Calculated properties

An O atom (of a hydroxyl; neighbours In at 2.18 Å (which has 5 O), In at 2.23 Å (6 O), In at 2.52 Å (6 O); H at 0.970 Å; 0.97 Å from the defect) at interstitial H (charge +1; as a hydroxyl; nearest metals In at 2.6 Å, In at 2.6 Å, In at 2.8 Å, Ga at 3.3 Å and In at 3.3 Å) in InGaZnO4 in the amorphous phase was studied in LAK ΔSCF on r2SCAN geometries (remark: a learned potential made the glass; without the cell's charged background, about 0.2 eV higher per unit of positive charge), where its O 1s binding energy relative to the average for oxygen in the defect-free film equals 2.00 eV.